Relaxed structures from a DFT study of these cases:
- an O vacancy with added F near the interface of amorphous Al2O3 on SnO(001)
- an O vacancy near the interface of amorphous Al2O3 on SnO(001)

They can include metastable forms and reference structures, such as a clean host or a free molecule. Learned potentials proposed many of the starting structures, and made any amorphous part.

A periodic cell (Al50FO122Sn48, charge -1), relaxed in r2SCAN+rVV10:
221
Lattice="10.7281 0 0 0 10.7281 0 0 0 28.4067" pbc="T T T"
Sn 7.134 1.964 1.712
Sn 4.57 4.626 1.717
Sn 9.987 4.726 1.687
Sn 7.177 7.37 1.691
Sn 9.739 10.109 1.702
Sn 1.799 2.023 1.757
Sn 1.85 7.436 1.869
Sn 4.329 9.995 1.885
O 8.596 3.362 2.752
O 3.261 6.024 2.848
O 8.629 6.049 2.821
O 5.7 0.59 2.873
O 0.349 0.734 2.865
O 3.231 3.337 2.939
O 5.946 5.955 2.869
O 0.592 6.106 2.948
O 5.741 8.632 2.876
O 8.43 8.732 2.912
O 0.376 8.792 2.854
O 3.011 0.664 3.017
O 8.374 0.699 2.985
O 5.91 3.271 2.963
O 0.539 3.416 2.968
O 3.053 8.681 3.175
Sn 9.816 2.058 4.031
Sn 7.289 4.659 3.99
Sn 9.839 7.405 4.025
Sn 4.488 1.986 4.094
Sn 1.901 4.698 4.074
Sn 4.545 7.282 4.092
Sn 7.088 10.03 4.059
Sn 1.646 10.102 4.125
Sn 1.824 1.949 6.59
Sn 7.18 1.925 6.584
Sn 4.603 4.607 6.587
Sn 9.966 4.627 6.572
Sn 1.851 7.316 6.584
Sn 7.212 7.297 6.58
Sn 4.425 9.974 6.592
Sn 9.784 9.989 6.585
O 0.405 0.608 7.686
O 5.765 0.576 7.699
O 3.241 3.277 7.703
O 8.609 3.27 7.668
O 3.265 5.961 7.691
O 8.628 5.958 7.694
O 5.793 8.625 7.683
O 0.421 8.652 7.683
O 3.083 0.596 7.77
O 8.443 0.592 7.783
O 0.555 3.291 7.778
O 5.926 3.26 7.786
O 5.951 5.941 7.76
O 0.589 5.972 7.755
O 3.114 8.64 7.803
O 8.476 8.633 7.785
Sn 4.507 1.925 8.895
Sn 9.867 1.935 8.872
Sn 1.921 4.625 8.878
Sn 7.291 4.605 8.876
Sn 4.535 7.288 8.886
Sn 9.896 7.297 8.877
Sn 1.744 9.983 8.889
Sn 7.109 9.968 8.893
Sn 10.005 4.46 11.307
Sn 1.875 1.814 11.392
Sn 4.69 4.566 11.393
Sn 1.965 7.273 11.395
Sn 7.157 7.27 11.401
Sn 9.796 9.949 11.384
Sn 7.172 1.843 11.454
Sn 4.435 9.956 11.562
O 3.312 3.203 12.393
O 8.679 5.854 12.375
O 0.431 8.546 12.449
O 0.398 0.523 12.458
O 0.608 3.177 12.532
O 8.659 3.171 12.46
O 0.651 5.865 12.46
O 3.336 5.916 12.493
O 8.436 0.476 12.597
O 5.983 3.251 12.623
O 6.015 5.917 12.615
O 8.497 8.514 12.621
O 5.813 8.608 12.603
O 3.074 0.562 12.737
O 5.769 0.559 12.677
O 3.116 8.587 12.745
Sn 9.927 7.169 13.412
Sn 2.011 4.495 13.591
Sn 9.915 1.868 13.711
Sn 7.353 4.546 13.704
Sn 4.551 7.225 13.832
Sn 1.745 9.934 13.829
Sn 7.132 9.919 13.813
Sn 4.501 1.927 13.851
O 10.48 4.563 15.603
F 4.335 10.155 15.592
Al 10.412 6.532 15.925
O 1.509 6.257 16.084
Al 1.356 4.53 16.548
O 0.08 8.187 16.634
O 8.906 6.042 16.897
Al 1.968 7.779 16.922
O 2.561 3.455 17.039
Al 9.496 4.369 17.062
O 8.838 0.026 17.246
O 0.471 1.661 17.249
Al 3.79 9.73 17.215
O 8.567 2.967 17.513
O 5.76 4.052 17.605
Al 9.843 9.28 17.591
O 3.199 0.583 17.823
Al 9.61 1.513 17.82
Al 2.102 1.968 17.785
O 8.291 8.524 17.92
O 5.616 9.376 17.887
O 0.234 4.681 18.042
Al 7.267 10.163 18.1
Al 6.9 2.981 18.316
O 4.31 6.594 18.432
Al 8.279 6.839 18.351
O 6.667 1.234 18.633
O 1.686 7.059 18.629
Al 5.668 5.172 18.948
O 6.666 6.684 18.878
Al 5.364 7.942 18.917
O 3.171 9.195 19.036
O 10.686 9.427 19.161
Al 0.436 5.904 19.337
O 9.519 1.233 19.544
O 2.18 1.904 19.637
Al 3.165 6.109 19.645
O 9.392 6.179 19.556
Al 3.043 0.192 19.669
O 7.032 4.092 19.74
Al 1.589 8.536 19.849
O 7.625 10.099 19.902
O 1.824 4.981 20.179
Al 6.397 0.769 20.39
O 4.514 5.114 20.399
Al 9.489 10.059 20.383
O 4.544 0.566 20.572
O 0.492 7.269 20.742
O 5.612 8.382 20.669
Al 2.052 3.261 20.76
Al 9.931 2.017 21.01
O 2.942 7.303 21.003
O 1.891 9.953 20.993
Al 9.37 6.683 21.32
O 8.885 8.465 21.262
O 6.204 2.285 21.364
Al 7.196 3.881 21.504
Al 7.163 8.988 21.465
O 0.525 3.026 21.561
O 10.017 0.389 21.766
O 3.51 3.138 21.776
O 8.797 3.139 21.778
Al 4.579 1.763 21.892
O 7.819 5.792 21.858
Al 4.401 7.889 21.866
Al 1.44 6.404 22.025
O 6.819 10.668 22.049
Al 4.288 4.817 22.182
O 10.53 5.571 22.314
O 4.935 6.469 22.707
Al 2.05 9.462 22.664
Al 10.059 3.89 22.873
O 2.577 5.266 22.872
O 3.805 9.186 22.922
O 5.972 4.3 22.967
O 6.861 8.224 23.049
Al 6.681 6.329 23.098
O 1.444 7.832 23.182
Al 10.462 0.562 23.469
O 4.355 1.051 23.497
Al 7.354 0.587 23.557
O 1.318 10.591 23.781
O 10.444 2.274 23.894
O 7.26 2.241 24.083
O 8.919 10.66 24.079
O 9.082 4.381 24.307
Al 4.631 9.956 24.294
Al 5.83 3.331 24.619
O 3.959 3.653 24.611
Al 2.615 4.803 24.595
O 7.111 6.606 24.806
O 6.382 10.374 24.774
Al 1.412 7.429 24.887
Al 6.899 8.418 24.851
Al 3.699 1.81 25.031
O 1.039 4.273 25.183
O 5.101 8.387 25.22
Al 8.354 2.963 25.378
O 2.852 6.419 25.376
O 10.64 6.699 25.429
Al 0.447 2.514 25.536
O 2.059 1.807 25.639
O 3.564 10.584 25.578
Al 10.057 5.002 25.664
O 5.258 2.007 25.832
O 1.391 8.891 25.776
Al 1.648 10.706 25.753
O 6.944 3.999 25.857
Al 9.063 10.576 25.865
O 10.661 0.563 25.953
O 8.445 8.836 25.99
Al 7.031 5.684 26.306
Al 4.286 7.183 26.257
Al 6.284 0.713 26.371
O 7.987 1.153 26.385
O 9.812 3.295 26.417
Al 9.566 7.526 26.641
O 8.736 5.951 26.828
O 5.513 6.2 26.957
Al 3.852 9.972 27.328
O 3.393 8.217 27.401
O 5.487 10.489 27.548
Al 1.571 8.67 27.564
O 2.11 10.386 27.653
O 10.66 8.111 27.864

A periodic cell (Al50FO122Sn48, charge -1), relaxed in r2SCAN+rVV10:
221
Lattice="10.7281 0 0 0 10.7281 0 0 0 28.4067" pbc="T T T"
Sn 6.993 2.078 1.739
Sn 4.418 4.743 1.746
Sn 9.832 4.821 1.726
Sn 7.07 7.463 1.723
Sn 9.626 10.212 1.736
Sn 1.65 2.145 1.779
Sn 1.732 7.548 1.919
Sn 4.222 10.117 1.937
O 8.429 3.453 2.773
O 5.579 0.704 2.896
O 0.222 0.837 2.886
O 3.066 3.454 2.943
O 5.81 6.066 2.875
O 8.495 6.141 2.862
O 0.46 6.208 2.929
O 3.121 6.154 2.867
O 5.637 8.747 2.867
O 8.332 8.827 2.918
O 0.281 8.892 2.87
O 2.891 0.772 2.985
O 8.254 0.786 2.957
O 5.746 3.382 2.958
O 0.377 3.518 2.98
O 2.963 8.812 3.153
Sn 7.131 4.763 4.037
Sn 4.339 2.109 4.126
Sn 9.669 2.158 4.07
Sn 1.743 4.803 4.113
Sn 4.431 7.399 4.125
Sn 9.716 7.508 4.069
Sn 6.98 10.136 4.089
Sn 1.53 10.225 4.155
Sn 1.764 1.983 6.516
Sn 7.124 1.963 6.51
Sn 4.54 4.634 6.522
Sn 9.903 4.661 6.513
Sn 1.804 7.337 6.519
Sn 7.169 7.321 6.516
Sn 4.389 9.998 6.516
Sn 9.746 10.021 6.511
O 0.358 0.64 7.634
O 5.719 0.605 7.637
O 3.173 3.3 7.64
O 8.537 3.307 7.614
O 3.205 5.983 7.64
O 8.567 5.992 7.65
O 0.386 8.686 7.621
O 5.757 8.652 7.628
O 3.034 0.619 7.682
O 8.399 0.629 7.699
O 0.485 3.319 7.712
O 5.855 3.289 7.719
O 0.528 6.003 7.698
O 5.889 5.969 7.69
O 3.079 8.662 7.732
O 8.44 8.671 7.709
Sn 4.444 1.947 8.827
Sn 9.805 1.964 8.813
Sn 1.854 4.645 8.828
Sn 7.223 4.633 8.823
Sn 4.487 7.316 8.821
Sn 9.846 7.336 8.824
Sn 1.704 10.014 8.816
Sn 7.067 10.006 8.821
Sn 1.921 1.76 11.168
Sn 7.262 1.794 11.211
Sn 10.042 4.392 11.155
Sn 4.71 4.457 11.183
Sn 1.996 7.128 11.155
Sn 7.236 7.169 11.17
Sn 4.53 9.851 11.201
Sn 9.879 9.89 11.158
O 0.49 0.433 12.341
O 3.339 3.104 12.307
O 3.35 5.785 12.349
O 8.709 5.802 12.291
O 0.497 8.483 12.301
O 3.165 0.438 12.432
O 8.525 0.431 12.422
O 5.856 0.464 12.384
O 0.649 3.106 12.413
O 8.693 3.124 12.361
O 0.681 5.8 12.401
O 6.031 5.84 12.428
O 3.194 8.474 12.423
O 5.884 8.525 12.363
O 6.009 3.153 12.458
O 8.561 8.467 12.471
Sn 9.975 7.131 13.25
Sn 9.958 1.781 13.546
Sn 2.045 4.402 13.451
Sn 7.364 4.47 13.536
Sn 4.613 7.149 13.535
Sn 1.832 9.835 13.5
Sn 7.187 9.854 13.54
Sn 4.585 1.793 13.564
O 10.497 4.559 15.579
Al 10.389 6.497 15.774
O 1.521 6.266 16.04
Al 1.404 4.511 16.427
F 3.114 8.729 16.539
O 0.121 8.219 16.655
O 8.954 6.046 16.883
Al 9.549 4.364 17.046
Al 1.801 7.662 16.993
O 2.603 3.537 17.099
O 8.897 0.03 17.327
O 3.526 0.778 17.309
O 0.617 1.556 17.307
O 8.677 2.936 17.568
Al 9.857 9.272 17.638
Al 3.939 9.921 17.627
Al 2.286 1.943 17.662
O 5.847 3.97 17.709
Al 9.753 1.496 17.872
O 0.281 4.694 18.016
O 8.29 8.511 17.967
O 5.648 9.411 17.995
Al 7.348 10.206 18.177
Al 8.347 6.807 18.343
Al 7.023 2.902 18.361
O 4.214 6.94 18.427
O 6.704 1.187 18.713
O 1.661 7.132 18.67
O 6.721 6.567 18.855
Al 5.554 7.88 18.955
O 2.866 9.534 18.992
Al 5.854 5.012 19.082
O 10.671 9.389 19.234
Al 0.475 5.858 19.346
O 9.593 1.204 19.598
O 2.305 1.838 19.581
Al 3.24 6.189 19.643
O 9.434 6.167 19.578
O 7.161 3.996 19.83
Al 1.512 8.554 19.937
O 7.674 10.078 19.972
Al 2.901 0.22 20.083
O 1.925 4.997 20.127
O 4.594 5.188 20.357
Al 6.425 0.729 20.482
Al 9.509 10.05 20.467
O 4.536 0.525 20.692
Al 2.126 3.264 20.676
O 5.682 8.371 20.688
O 0.522 7.23 20.802
O 2.983 7.381 20.996
Al 10.002 1.979 21.075
O 1.853 9.918 21.167
O 8.924 8.429 21.323
O 6.246 2.251 21.419
Al 9.404 6.64 21.362
O 0.622 3 21.497
Al 7.217 8.963 21.549
Al 7.274 3.823 21.615
O 3.586 3.155 21.698
O 10.066 0.357 21.842
O 8.876 3.095 21.845
O 7.854 5.758 21.897
Al 4.453 7.902 21.903
Al 4.629 1.78 21.987
Al 1.462 6.379 22.093
O 6.847 10.639 22.11
Al 4.333 4.82 22.177
O 10.573 5.518 22.338
O 4.976 6.455 22.689
Al 2.076 9.393 22.829
O 2.636 5.248 22.872
Al 10.122 3.853 22.95
O 5.99 4.279 22.986
O 3.845 9.174 22.979
Al 6.71 6.298 23.144
O 6.875 8.188 23.097
O 1.474 7.768 23.267
Al 10.494 0.525 23.578
Al 7.358 0.559 23.635
O 4.355 1.054 23.557
O 10.542 2.259 23.884
O 1.357 10.565 23.867
O 7.261 2.229 24.106
O 8.924 10.636 24.124
O 9.087 4.338 24.334
Al 4.637 9.914 24.408
O 3.974 3.617 24.632
Al 2.645 4.781 24.619
Al 5.829 3.301 24.681
O 7.114 6.566 24.845
O 6.383 10.347 24.824
Al 6.898 8.38 24.914
Al 1.419 7.386 24.993
Al 3.71 1.767 25.122
O 1.042 4.263 25.149
O 5.103 8.336 25.25
Al 8.348 2.924 25.445
O 2.867 6.379 25.423
O 10.626 6.671 25.462
Al 0.477 2.506 25.563
O 2.074 1.798 25.722
Al 10.042 4.981 25.702
O 3.584 10.583 25.665
O 1.427 8.859 25.842
O 10.664 0.544 25.924
O 5.279 1.987 25.892
O 6.951 3.973 25.895
Al 9.07 10.538 25.924
Al 1.672 10.678 25.868
O 8.425 8.806 26.008
Al 4.283 7.171 26.337
O 8.001 1.147 26.394
O 9.835 3.267 26.43
Al 7.025 5.653 26.361
Al 6.297 0.694 26.452
Al 9.54 7.498 26.683
O 8.734 5.911 26.843
O 5.506 6.159 26.98
O 3.402 8.208 27.466
Al 3.858 9.966 27.516
O 5.534 10.407 27.569
Al 1.56 8.643 27.679
O 2.083 10.376 27.701
O 10.613 8.14 27.859

A periodic cell (Al50FO122Sn48, charge +1), relaxed in r2SCAN+rVV10:
221
Lattice="10.7281 0 0 0 10.7281 0 0 0 28.4067" pbc="T T T"
Sn 7.133 2.009 1.685
Sn 1.796 2.073 1.742
Sn 4.567 4.666 1.684
Sn 9.996 4.778 1.664
Sn 7.176 7.418 1.66
Sn 9.731 10.163 1.691
Sn 1.834 7.491 1.882
Sn 4.308 10.042 1.89
O 8.599 3.409 2.708
O 5.691 0.631 2.844
O 5.944 5.998 2.834
O 3.253 6.08 2.806
O 8.629 6.098 2.787
O 5.726 8.677 2.842
O 0.344 0.786 2.851
O 5.915 3.311 2.934
O 3.234 3.385 2.916
O 0.542 3.468 2.948
O 0.589 6.158 2.941
O 0.363 8.847 2.854
O 8.418 8.779 2.884
O 3.006 0.711 3.004
O 8.367 0.748 2.961
O 3.044 8.73 3.164
Sn 9.81 2.114 4.004
Sn 7.293 4.705 3.952
Sn 9.823 7.452 4.007
Sn 7.08 10.075 4.03
Sn 4.491 2.036 4.07
Sn 1.906 4.743 4.051
Sn 4.551 7.316 4.06
Sn 1.634 10.159 4.115
Sn 1.827 1.991 6.545
Sn 7.19 1.97 6.537
Sn 4.624 4.639 6.54
Sn 9.987 4.678 6.529
Sn 7.24 7.338 6.535
Sn 1.876 7.355 6.541
Sn 4.44 10.003 6.545
Sn 9.799 10.039 6.542
O 8.62 3.323 7.624
O 0.446 8.703 7.641
O 5.817 8.659 7.649
O 3.089 0.627 7.719
O 5.773 0.608 7.657
O 8.452 0.645 7.745
O 0.412 0.656 7.662
O 0.565 3.339 7.747
O 3.254 3.307 7.66
O 0.618 6.019 7.725
O 3.295 5.992 7.652
O 5.98 5.974 7.714
O 8.657 6.009 7.665
O 8.501 8.683 7.749
O 5.937 3.293 7.761
O 3.139 8.668 7.777
Sn 4.515 1.953 8.834
Sn 9.875 1.987 8.825
Sn 7.316 4.646 8.825
Sn 1.946 4.662 8.828
Sn 4.567 7.316 8.831
Sn 9.927 7.346 8.831
Sn 1.761 10.022 8.833
Sn 7.125 10.01 8.837
Sn 1.869 1.877 11.287
Sn 10.044 4.524 11.303
Sn 4.727 4.575 11.31
Sn 2.001 7.261 11.303
Sn 7.266 7.29 11.348
Sn 9.813 9.982 11.325
Sn 7.211 1.901 11.363
Sn 4.482 9.956 11.362
O 3.329 3.212 12.332
O 0.414 0.554 12.43
O 8.672 3.231 12.436
O 3.397 5.911 12.43
O 8.755 5.917 12.439
O 0.489 8.592 12.39
O 8.451 0.536 12.547
O 3.092 0.558 12.524
O 5.785 0.57 12.508
O 0.633 3.22 12.531
O 0.722 5.915 12.492
O 6.075 5.938 12.546
O 5.879 8.628 12.473
O 5.99 3.262 12.598
O 3.186 8.592 12.582
O 8.566 8.573 12.642
Sn 10.02 7.236 13.431
Sn 2.068 4.511 13.568
Sn 1.776 9.968 13.636
Sn 4.521 1.922 13.679
Sn 9.928 1.907 13.665
Sn 7.376 4.57 13.674
Sn 4.623 7.243 13.666
Sn 7.141 9.967 13.689
O 10.622 4.667 15.646
Al 10.578 6.629 15.974
O 1.7 6.292 16.221
F 3.182 8.875 16.45
Al 1.43 4.572 16.651
O 0.284 8.241 16.774
O 8.994 6.107 16.898
Al 9.55 4.412 17.03
Al 2.219 7.606 17.241
O 8.946 0.028 17.317
O 3.521 0.896 17.315
O 0.616 1.73 17.27
O 2.665 3.656 17.331
O 8.668 2.966 17.503
O 5.851 3.953 17.649
Al 3.921 10.038 17.61
Al 2.279 2.025 17.739
Al 9.898 9.255 17.663
Al 9.758 1.531 17.846
O 8.282 8.53 17.948
O 5.607 9.446 17.96
O 0.222 4.708 18.105
Al 7.359 10.207 18.151
Al 7.031 2.898 18.317
Al 8.253 6.826 18.327
O 3.913 7.113 18.278
O 6.699 1.189 18.669
O 6.554 6.582 18.689
O 1.55 7.1 18.794
Al 5.402 7.904 18.87
O 2.786 9.562 18.928
Al 5.826 4.968 19.038
O 10.62 9.402 19.293
Al 0.352 5.872 19.44
O 9.558 1.257 19.566
O 2.224 1.832 19.622
Al 3.11 6.209 19.632
O 9.31 6.204 19.605
O 7.129 4.006 19.802
Al 1.419 8.553 19.989
O 7.626 10.085 19.956
Al 2.837 0.21 20.084
O 1.827 5.015 20.219
O 4.524 5.261 20.244
Al 6.381 0.739 20.44
Al 9.433 10.035 20.49
O 5.597 8.353 20.617
O 4.487 0.53 20.651
Al 2.054 3.269 20.71
O 0.413 7.247 20.874
O 2.917 7.411 20.978
Al 9.947 1.993 21.06
O 1.814 9.914 21.175
O 8.832 8.441 21.349
O 6.202 2.259 21.377
Al 9.316 6.657 21.399
Al 7.122 8.963 21.52
O 0.569 2.985 21.552
Al 7.224 3.829 21.6
O 3.565 3.179 21.652
O 9.996 0.369 21.825
O 8.819 3.1 21.839
O 7.774 5.759 21.892
Al 4.394 7.91 21.875
Al 4.589 1.783 21.955
Al 4.269 4.83 22.139
Al 1.38 6.348 22.112
O 6.77 10.641 22.085
O 10.489 5.503 22.352
O 4.903 6.45 22.642
Al 2.023 9.38 22.838
O 2.58 5.236 22.872
Al 10.059 3.837 22.963
O 5.92 4.279 22.96
O 3.794 9.173 22.963
Al 6.625 6.292 23.131
O 6.757 8.189 23.069
O 1.433 7.751 23.276
O 4.297 1.059 23.526
Al 10.429 0.521 23.553
Al 7.306 0.558 23.608
O 10.45 2.243 23.909
O 1.284 10.553 23.864
O 7.202 2.225 24.09
O 8.867 10.623 24.109
O 9.025 4.336 24.343
Al 4.593 9.912 24.375
O 3.916 3.606 24.624
Al 2.588 4.766 24.615
Al 5.771 3.293 24.664
O 7.057 6.568 24.826
O 6.333 10.342 24.806
Al 6.844 8.38 24.896
Al 1.373 7.37 24.996
Al 3.649 1.768 25.094
O 0.984 4.249 25.145
O 5.051 8.339 25.249
Al 8.294 2.922 25.433
O 2.821 6.362 25.425
O 10.582 6.661 25.479
Al 0.413 2.492 25.571
O 3.526 10.568 25.631
O 2.015 1.785 25.711
Al 9.991 4.971 25.706
O 1.364 8.852 25.837
Al 1.606 10.675 25.847
O 5.217 1.976 25.872
O 6.888 3.969 25.882
Al 9.012 10.535 25.905
O 10.606 0.532 25.954
O 8.382 8.8 26.011
Al 6.979 5.65 26.342
Al 4.241 7.154 26.319
Al 6.243 0.69 26.422
O 7.944 1.142 26.384
O 9.776 3.264 26.442
Al 9.501 7.493 26.692
O 8.679 5.911 26.852
O 5.471 6.168 26.992
O 3.355 8.195 27.445
Al 3.813 9.949 27.428
Al 1.523 8.635 27.649
O 5.472 10.426 27.565
O 2.054 10.363 27.698
O 10.589 8.105 27.891

A periodic cell (Al50FO122Sn48, charge +1), relaxed in r2SCAN+rVV10:
221
Lattice="10.7281 0 0 0 10.7281 0 0 0 28.4067" pbc="T T T"
Sn 9.976 4.764 1.646
Sn 7.17 7.418 1.647
Sn 7.113 2.007 1.671
Sn 1.78 2.055 1.721
Sn 4.546 4.661 1.671
Sn 9.731 10.148 1.668
Sn 1.842 7.469 1.868
Sn 4.314 10.034 1.889
O 8.572 3.404 2.702
O 5.685 0.633 2.845
O 0.334 0.765 2.84
O 5.931 5.999 2.811
O 3.244 6.06 2.818
O 8.616 6.092 2.774
O 5.736 8.676 2.844
O 0.37 8.826 2.828
O 8.358 0.742 2.933
O 5.887 3.313 2.918
O 0.516 3.448 2.93
O 3.207 3.37 2.897
O 0.58 6.138 2.917
O 8.426 8.776 2.872
O 2.996 0.696 2.987
O 3.052 8.716 3.152
Sn 7.273 4.703 3.935
Sn 9.794 2.099 3.985
Sn 1.883 4.722 4.036
Sn 9.821 7.441 3.986
Sn 7.085 10.073 4.018
Sn 4.471 2.033 4.055
Sn 4.549 7.307 4.053
Sn 1.628 10.141 4.095
Sn 1.805 1.969 6.511
Sn 7.167 1.969 6.503
Sn 4.586 4.634 6.506
Sn 9.948 4.66 6.495
Sn 1.843 7.332 6.505
Sn 7.21 7.337 6.5
Sn 4.426 10.001 6.511
Sn 9.784 10.021 6.506
O 0.4 0.628 7.635
O 5.76 0.612 7.628
O 3.22 3.293 7.626
O 8.587 3.314 7.608
O 3.252 5.976 7.63
O 8.614 5.999 7.628
O 0.424 8.676 7.611
O 5.795 8.663 7.625
O 3.076 0.613 7.692
O 8.438 0.637 7.7
O 0.531 3.312 7.705
O 5.903 3.297 7.721
O 0.576 5.994 7.69
O 5.937 5.98 7.678
O 3.117 8.654 7.723
O 8.479 8.676 7.714
Sn 4.492 1.95 8.801
Sn 9.852 1.966 8.789
Sn 1.906 4.639 8.792
Sn 7.275 4.646 8.791
Sn 4.532 7.312 8.792
Sn 9.893 7.329 8.794
Sn 1.745 9.999 8.797
Sn 7.109 10.009 8.801
Sn 9.984 4.487 11.239
Sn 1.941 7.237 11.233
Sn 1.846 1.842 11.253
Sn 7.185 1.902 11.319
Sn 4.668 4.571 11.256
Sn 7.192 7.294 11.274
Sn 4.458 9.969 11.313
Sn 9.792 9.972 11.272
O 3.287 3.199 12.296
O 8.668 5.903 12.341
O 0.446 8.555 12.349
O 0.409 0.51 12.404
O 8.633 3.22 12.42
O 0.635 5.877 12.418
O 3.315 5.897 12.38
O 5.833 8.644 12.429
O 3.082 0.542 12.514
O 8.441 0.526 12.489
O 5.774 0.587 12.469
O 0.589 3.181 12.464
O 5.95 3.28 12.532
O 5.992 5.957 12.483
O 3.141 8.58 12.484
O 8.518 8.563 12.563
Sn 9.941 7.205 13.336
Sn 2.006 4.492 13.501
Sn 4.5 1.927 13.648
Sn 9.9 1.885 13.628
Sn 7.315 4.584 13.616
Sn 4.558 7.246 13.605
Sn 1.758 9.926 13.587
Sn 7.117 9.966 13.637
O 10.517 4.595 15.614
Al 10.419 6.535 15.855
O 1.549 6.285 16.085
Al 1.392 4.545 16.538
F 3.118 8.769 16.524
O 0.151 8.236 16.678
O 8.96 6.073 16.908
Al 1.849 7.682 17.046
O 2.626 3.552 17.092
Al 9.543 4.388 17.076
O 3.524 0.793 17.244
O 8.913 0.041 17.324
O 0.62 1.608 17.282
O 8.678 2.949 17.558
Al 3.945 9.953 17.635
Al 2.298 1.955 17.658
O 5.863 3.982 17.71
Al 9.869 9.284 17.663
Al 9.763 1.512 17.871
O 8.298 8.528 17.975
O 5.652 9.434 17.994
O 0.277 4.717 18.054
Al 7.358 10.222 18.189
Al 7.032 2.91 18.372
Al 8.338 6.829 18.373
O 4.169 7.005 18.415
O 6.71 1.198 18.717
O 1.646 7.149 18.704
O 6.698 6.584 18.839
Al 5.539 7.902 18.956
O 2.855 9.571 18.989
Al 5.87 5.014 19.093
O 10.676 9.406 19.254
Al 0.469 5.884 19.397
O 9.6 1.23 19.592
O 2.318 1.854 19.57
O 9.426 6.186 19.601
Al 3.241 6.216 19.651
O 7.177 4.01 19.836
Al 1.515 8.573 19.965
O 7.681 10.095 19.981
Al 2.901 0.239 20.105
O 1.932 5.014 20.136
O 4.602 5.221 20.35
Al 6.432 0.744 20.491
Al 9.509 10.06 20.484
O 4.541 0.543 20.698
Al 2.136 3.279 20.678
O 5.684 8.386 20.689
O 0.519 7.247 20.828
O 2.983 7.407 21.002
Al 10.008 2.003 21.07
O 1.858 9.938 21.185
O 8.925 8.446 21.339
O 6.259 2.267 21.424
Al 9.402 6.657 21.39
O 0.634 3.01 21.5
Al 7.285 3.84 21.627
Al 7.217 8.978 21.558
O 3.6 3.175 21.695
O 10.069 0.381 21.839
O 8.886 3.111 21.857
O 7.857 5.772 21.911
Al 4.458 7.918 21.908
Al 4.641 1.8 21.993
Al 1.465 6.392 22.112
O 6.85 10.653 22.12
Al 4.34 4.838 22.179
O 10.578 5.53 22.353
O 4.979 6.471 22.696
Al 2.085 9.41 22.846
O 2.643 5.262 22.88
Al 10.129 3.865 22.964
O 5.997 4.295 22.995
O 3.853 9.189 22.986
O 6.877 8.205 23.108
Al 6.712 6.313 23.157
O 1.483 7.785 23.279
Al 10.503 0.549 23.563
Al 7.375 0.582 23.638
O 4.368 1.069 23.562
O 10.555 2.276 23.9
O 1.357 10.582 23.881
O 7.274 2.248 24.121
O 8.942 10.66 24.132
O 9.1 4.354 24.353
Al 4.66 9.937 24.395
O 3.985 3.632 24.639
Al 2.654 4.792 24.624
Al 5.842 3.32 24.69
O 6.403 10.367 24.835
O 7.127 6.585 24.859
Al 6.919 8.4 24.923
Al 1.434 7.396 24.998
Al 3.72 1.793 25.12
O 1.057 4.277 25.17
O 5.123 8.362 25.267
O 2.885 6.392 25.427
Al 8.361 2.946 25.458
O 10.646 6.685 25.488
Al 0.488 2.518 25.579
O 2.088 1.81 25.734
Al 10.063 4.993 25.717
O 3.593 10.587 25.657
O 1.423 8.876 25.844
O 5.285 2.003 25.901
O 6.96 3.991 25.912
Al 9.085 10.564 25.927
Al 1.673 10.7 25.86
O 10.677 0.566 25.968
O 8.454 8.826 26.031
Al 4.307 7.175 26.328
Al 6.31 0.712 26.448
O 8.012 1.164 26.414
Al 7.045 5.672 26.371
O 9.848 3.284 26.453
Al 9.567 7.515 26.702
O 8.75 5.932 26.874
O 5.531 6.187 27.013
Al 3.876 9.967 27.444
O 3.416 8.213 27.454
O 5.534 10.449 27.591
Al 1.586 8.653 27.651
O 2.113 10.379 27.713
O 10.652 8.126 27.904
